| Formula | Space group | Case | Method | Remark | Result |
|---|---|---|---|---|---|
| fluorine on nitrogen's site in a stack of monoclinic HfO₂(010) sandwiched between TiN(001) electrodes with 7.5 more oxygen atoms per nm² | - | topmost electrode plane facing the oxide at interface 1, 5 Ti ligands, N_s = 9.4×10¹³ cm⁻² | hybrid DFT (HSE06) | one site in one model | Bader charge of the F atom -0.84 e |
| cubic ordered Mg₀.₇₅Cd₀.₂₅Te | P4̄3m | F(Te) center, ordered phase of the alloy | r2SCAN+rVV10 | - | Bader charge of the F atom (defect charge +1) -0.94 e; Bader charge of the F atom (defect charge -1) -0.98 e |